DFT results

When the band of the antisymmetric stretch of H bonded to B and Ru (the higher in wavenumber of 2 such; one mode per cell) at the reacting site after the step BH3 → BH2* + H* on bare Ru(0001) (1.0 nm² cell) is calculated with r²SCAN+rVV10 (remark: such values missed their lab check in r2SCAN+rVV10; the product may have lower forms), the harmonic wavenumber is 1157 cm-1 and the harmonic wavenumber with D in place of H is 836 cm-1. We ran rev-vdW-DF2 on the reaction Ir(MeCp)(cod)* → Ir(cyclo[C(CH2)CHCHCHCH])(cod)* + H* on Ir(211) precovered with 1.1 (MeCp) per nm² (1.82 nm² cell, cod: 1,5-cyclooctadiene) (remark: this method missed its lab check on clean surfaces' barriers; it binds differently on the clean surface) and found that its energy of the transition state less that on the clean surface, both relative to the gas is 0.50 eV.